BaSrZnLaTe₄ (P2/m) by HSE06 => average DOS within approximately ±0.2 eV of the Fermi level 0.474 states/eV per atom, Hill-averaged shear modulus GH 13.31 GPa, aggregate Young's modulus Y (VRH) 34.65 GPa, isotropic Poisson ratio (VRH) 0.302, longitudinal sound speed in the polycrystalline material 2.914 km s⁻¹, transverse sound velocity vt of the polycrystalline aggregate 1.552 km s⁻¹
MnIn2Al6 (P-62c) by r2SCAN => volume per atom 18.0 Å³ per atom
TiNb₂CrN₄ (R3m) by r2SCAN (remark: doubtful: it includes the strain energy of another functional's geometry) => ΔHf -1.24 eV atom⁻¹
Cs₂PtBi₂ (Cmcm) by HSE06 => volume per atom 42.6 Å³ per atom
Ca₄ZnO₅ (I4) by r2SCAN (remark: doubtful) => directionally averaged hole effective mass (harmonic mean) 2.457 m₀
Ca2Pd3AgIn4 (P-4m2) by optB88-vdW (remark: doubtful) => average DOS within approximately ±0.2 eV of the Fermi level 0.469 states/eV per atom
Sr₂Al₂Se₅ (Ima2) by PET-OMAD-S (machine-learned potential) => volume per atom 25.9 Å³ per atom
Na₂Lu₂SbCl₅ (I4/mmm), at 1 GPa by rev-vdW-DF2 => volume per atom 26.9 Å³ per atom